{"formula": "restructured bare (010) surface of β-Ga2O3 following adsorption of 2.9 molecules of HCl per square nanometer", "case": "periodic surface cell, 1.37 nm² in area", "xc": "r2SCAN+rVV10", "remark": "from a provisional projection", "⟨ICOHP⟩ of H–O bonds, added H bound to 1 O [eV]": -9.20, "mean BO(H–O) by ICOBI, added H bonded to 1 O": 0.80}
{"formula": "hydroxylated anatase TiO2(001) at 4.7 terminal OH per 100 Å² after adsorbing 6.2 HF per 100 Å²", "case": "periodic surface cell, 1.28 nm² in area", "xc": "r2SCAN+rVV10", "remark": "a rebuilt layer, which a real surface needn't reach; from a provisional projection", "⟨ICOHP⟩ of H–O bonds, added H bound to 1 O [eV]": -9.02, "mean BO(H–O) by ICOBI, added H bonded to 1 O": 0.73}
{"formula": "initially clean α-MoO3(010) surface after adsorption of 5.4 HF molecules per nm²", "case": "periodic surface cell, 1.29 nm² in area", "xc": "r2SCAN+rVV10", "remark": "a rebuilt layer, which a real surface needn't reach; from a provisional projection; the slab may be too thin", "⟨ICOHP⟩ of H–O bonds, added H bound to 1 O [eV]": -8.86, "mean BO(H–O) by ICOBI, added H bonded to 1 O": 0.69}
{"formula": "initially bare amorphous HfO2, after adsorbing 5.0 HF per nm²", "case": "1.20 nm² cell", "xc": "r2SCAN+rVV10", "remark": "a rebuilt layer, which a real surface needn't reach; from a provisional projection; one patch of a glass that a learned potential made", "⟨ICOHP⟩ of H–O bonds, added H bound to 1 O [eV]": -9.15, "mean BO(H–O) by ICOBI, added H bonded to 1 O": 0.76}
{"formula": "initially clean α-Al2O3(0001) surface after adsorption of 2.9 HF molecules per nm²", "case": "periodic surface cell, 1.37 nm² in area", "xc": "r2SCAN+rVV10", "remark": "from a provisional projection", "⟨ICOHP⟩ of H–O bonds, added H bound to 1 O [eV]": -9.16, "mean BO(H–O) by ICOBI, added H bonded to 1 O": 0.77}
{"formula": "originally bare (10-10) face of wurtzite-type ZnO after uptake of 4.5 HCl molecules per square nanometer", "case": "periodic surface cell, 1.34 nm² in area", "xc": "r2SCAN+rVV10", "remark": "from a provisional projection", "⟨ICOHP⟩ of H–O bonds, added H bound to 1 O [eV]": -9.18, "mean BO(H–O) by ICOBI, added H bonded to 1 O": 0.75}
{"formula": "(111)-oriented bixbyite-phase In2O3 with HF adsorbed on its previously bare surface at an areal density of 1.7 nm⁻²", "case": "periodic surface cell, 1.78 nm² in area", "xc": "r2SCAN+rVV10", "remark": "from a provisional projection", "⟨ICOHP⟩ of H–O bonds, added H bound to 1 O [eV]": -9.33, "mean BO(H–O) by ICOBI, added H bonded to 1 O": 0.83}
{"formula": "reconstructed hydroxylated hexagonal La2O3(0001) with OH groups after adsorption of 1.7 HF/nm²", "case": "periodic surface cell, 1.20 nm² in area", "xc": "r2SCAN+rVV10", "remark": "a rebuilt layer, which a real surface needn't reach; from a provisional projection", "⟨ICOHP⟩ of H–O bonds, added H bound to 1 O [eV]": -9.09, "mean BO(H–O) by ICOBI, added H bonded to 1 O": 0.75}
{"formula": "(111)-oriented bixbyite-phase Y2O3 with HCl adsorbed on its previously bare surface at an areal density of 1.5 nm⁻²", "case": "periodic surface cell, 1.94 nm² in area", "xc": "r2SCAN+rVV10", "remark": "from a provisional projection", "⟨ICOHP⟩ of H–O bonds, added H bound to 1 O [eV]": -9.36, "mean BO(H–O) by ICOBI, added H bonded to 1 O": 0.82}
{"formula": "rearranged model of OH-containing a-SiO2 with HF adsorbed at an areal density of 5.5 nm⁻²", "case": "periodic surface cell, 1.45 nm² in area", "xc": "r2SCAN+rVV10", "remark": "a rebuilt layer, which a real surface needn't reach; from a provisional projection; one patch of a glass that a learned potential made", "⟨ICOHP⟩ of H–O bonds, added H bound to 1 O [eV]": -8.75, "mean BO(H–O) by ICOBI, added H bonded to 1 O": 0.69}
{"formula": "initially bare monoclinic ZrO2(-111), after adsorbing 10.5 HBr per nm²", "case": "1.33 nm² cell", "xc": "r2SCAN+rVV10", "remark": "a rebuilt layer, which a real surface needn't reach; from a provisional projection", "⟨ICOHP⟩ of H–O bonds, added H bound to 1 O [eV]": -8.98, "mean BO(H–O) by ICOBI, added H bonded to 1 O": 0.72}